DFT results

Ta2WMo2Si3 [C2/c], neutral Si vacancy (next to 4 Mo, 2 Si and 4 Ta), 32-atom cell, from the pure elements
functional: HSE06
remark: doubtful: it includes the strain energy of another functional's geometry
formation energy: 2.91 eV

V₁₅Rh [Pm3̄m, no. 221], neutral vanadium vacancy (site 3 of 4), 32-atom simulation cell, V-rich chemical potentials
functional: HSE06
remark: doubtful: it includes the strain energy of another functional's geometry
formation energy: 2.90 eV

Ba₂MgP₂ [Ibam, no. 72], neutral magnesium interstitial, 30-atom supercell, referenced to the pure elements
functional: HSE06
remark: doubtful: it includes the strain energy of another functional's geometry
formation energy: 1.91 eV

ordered Cd₀.₇₅Zn₀.₂₅S₀.₁₂₅Se₀.₈₇₅ [P3m1, no. 156], neutral selenium vacancy (site 4 of 7), 48-atom supercell, referenced to the pure elements
functional: PBEsol
formation energy: 2.46 eV

In₂Ga₂Al₃Sb₇ [P1, no. 1], neutral gallium antisite on the indium site (site 1 of 2), 28-atom supercell, referenced to the pure elements
functional: AM05
remark: doubtful: it includes the strain energy of another functional's geometry
formation energy: -0.05 eV

K2IrO4 [C2/m], neutral Ir vacancy, 28-atom cell, from the pure elements
functional: PBEsol
formation energy: 7.44 eV

Sc₃Ni₂In₄ [P6̄, no. 174], neutral nickel antisite on the indium site (11-fold site), 27-atom supercell, referenced to the pure elements
functional: BEEF-vdW
remark: doubtful: it includes the strain energy of another functional's geometry
formation energy: -0.29 eV

MnCoPtAl [F-43m], neutral Al-on-Mn antisite, 32-atom cell, from the pure elements
functional: N12
remark: doubtful: it includes the strain energy of another functional's geometry
formation energy: -1.11 eV

Ga3Al4As7 [R3], neutral As-on-Al antisite (site 2 of 2), 28-atom cell, from the pure elements
functional: HSE06
remark: doubtful: it includes the strain energy of another functional's geometry
formation energy: 2.86 eV

ordered In₀.₅Ga₀.₅As₀.₈₇₅Sb₀.₁₂₅ [Pm, no. 6], neutral indium vacancy (site 4 of 4), 32-atom supercell, referenced to the pure elements
functional: N12
remark: doubtful: it includes the strain energy of another functional's geometry
formation energy: 2.91 eV

TaNb2Si2 [P4/mbm], neutral Si vacancy, 30-atom cell, from the pure elements
functional: TM
remark: doubtful: it includes the strain energy of another functional's geometry
formation energy: 2.55 eV

ZrNb2N3 [P-6m2], neutral N vacancy (site 1 of 3), 48-atom cell, from the pure elements
functional: PBEsol
formation energy: 3.39 eV

LaCo₂BP [I4mm, no. 107], neutral lanthanum vacancy, 25-atom supercell, referenced to the pure elements
functional: r2SCAN+rVV10
formation energy: 3.75 eV

MgCd₂SeTe₂ [C2, no. 5], neutral cadmium interstitial, 24-atom supercell, referenced to the pure elements
functional: HSE06
remark: doubtful: it includes the strain energy of another functional's geometry
formation energy: 2.19 eV

Sc4Ga2CN [P-3m1], neutral Ga-on-Sc antisite (next to 3 C), 32-atom cell, from the pure elements
functional: optB88-vdW
remark: doubtful: it includes the strain energy of another functional's geometry
formation energy: 2.03 eV

W₂AgCuAl₈ [P312, no. 149], neutral tungsten vacancy (next to 9 Al and 3 Cu), 36-atom supercell, referenced to the pure elements
functional: MACE-MPA-0 (machine-learned potential)
formation energy: 1.51 eV

TiIrCo₆ [P4/mmm, no. 123], neutral cobalt antisite on the iridium site, 32-atom supercell, referenced to the pure elements
functional: r2SCAN
remark: doubtful
formation energy: -0.27 eV

Zr₂TiS₆ [P3̄m1, no. 164], neutral zirconium antisite on the titanium site, 36-atom supercell, referenced to the pure elements
functional: rVV10
formation energy: -0.97 eV

SrTaNO₂ [P4mm, no. 99], neutral strontium vacancy, 30-atom supercell, referenced to the pure elements
functional: r2SCAN
remark: doubtful: it includes the strain energy of another functional's geometry
formation energy: 7.61 eV

In₄GaNAs₄ [I4̄, no. 82], neutral indium antisite on the arsenic site, 30-atom supercell, referenced to the pure elements
functional: MS0
remark: doubtful: it includes the strain energy of another functional's geometry
formation energy: 2.30 eV

Ta₅WCN₅ [Pm, no. 6], neutral nitrogen vacancy (site 1 of 5), 24-atom supercell, referenced to the pure elements
functional: BEEF-vdW
remark: doubtful: it includes the strain energy of another functional's geometry
formation energy: 2.68 eV

LiAgAl2Se4 [I-4], neutral Se vacancy, 32-atom cell, from the pure elements
functional: PBEsol
formation energy: 3.10 eV

In₂AlN₂As [Imm2, no. 44], neutral aluminum vacancy, 30-atom supercell, referenced to the pure elements
functional: HSE06
remark: doubtful: it includes the strain energy of another functional's geometry
formation energy: 4.69 eV

TiAl₃N₄ [I4/mmm, no. 139], neutral aluminum vacancy (site 1 of 2), 40-atom supercell, referenced to the pure elements
functional: r2SCAN
formation energy: 0.48 eV

ordered Cd₀.₆Hg₀.₄Te [Cm, no. 8], neutral cadmium antisite on the mercury site, 30-atom supercell, referenced to the pure elements
functional: HSE06
formation energy: -0.64 eV

Na2AgSbBr6 [R3], neutral Na interstitial, 30-atom cell, from the pure elements
functional: AM05
remark: doubtful: it includes the strain energy of another functional's geometry
formation energy: -0.81 eV

HgZn₅Te₆ [P4̄m2, no. 115], neutral tellurium vacancy (site 2 of 3), 24-atom supercell, referenced to the pure elements
functional: r2SCAN
formation energy: 3.03 eV

Cu3SbTe4 [I-42m], neutral Cu vacancy (site 1 of 2), 40-atom cell, from the pure elements
functional: HSE06
remark: doubtful: it includes the strain energy of another functional's geometry
formation energy: 0.77 eV

RuCu4Al5 [Cm], neutral H interstitial, 30-atom cell, from the pure elements
functional: PBEsol
formation energy: -0.10 eV

CaYNi₂As₂ [P6₃/mmc, no. 194], neutral yttrium antisite on the calcium site, 36-atom supercell, referenced to the pure elements
functional: r2SCAN+rVV10
formation energy: -0.73 eV

Mg₂ScCu₉ [C2/m, no. 12], neutral copper antisite on the magnesium site, 36-atom supercell, referenced to the pure elements
functional: HSE06
remark: doubtful: it includes the strain energy of another functional's geometry
formation energy: 0.56 eV

Co2ZnSn4 [R-3m], neutral Zn-on-Co antisite, 28-atom cell, from the pure elements
functional: PBEsol
formation energy: 0.61 eV